Simulation summary

Crystal  Case  Method  Remark  Defect formation energy in charge state +2 [eV]  Defect formation energy in charge state +1 [eV]
Zn substituting for Hf near the a-HfO2/a-InGa3Zn2O8 interface  5.6 Å into the amorphous HfO2 from interface 2, at a site bonded to 7 O, Fermi level at the VBM of amorphous InGa3Zn2O8, against hcp Zn and hcp Hf  r2SCAN  one site in one model; not converged with the cell's size; not checked against measurements  9.23  9.36